First-principles data

Compound; Space group; Case; Theory; Result
monoclinic CdSc4Hf(AsO4)6; Cm, monoclinic; (010) face; r2SCAN; ionization energy 7.87 eV
rhombohedral ScIn3O6; R3, rhombohedral; -; G₀W₀@r2SCAN (with r2SCAN's spin-orbit coupling added); "calculated least direct gap by G0W0 with spin-orbit coupling 4.15 eV; calculated excess of the least direct gap over the band gap by G0W0 with spin-orbit coupling 0.12 eV"